Computed values

otherwise adsorbate-free Si(001)-(2×1), reaction GeCl3* → GeCl2* + Cl* (decomposition of an adsorbed fragment; the group's Cl moves to a surface Si atom that is two bonds from its site, and its Ge atom bonds to a surface Si atom that is two bonds from its site) at the two atoms of one dimer (Si-GeCl3 and Si-Cl), 2.36 nm² supercell / r2SCAN+rVV10 (remark: the path was followed in a higher electronic state; the surface rearranged as it relaxed) / ZPE contribution to the reaction energy ΔE 0.02 eV